Compound, Space group, Case, Functional, Density of states within about 0.2 eV of the Fermi level [states/eV per atom]
WMoSi4, I41/amd, "(001) surface, 3.9 Å film", r2SCAN meta-GGA, 1.053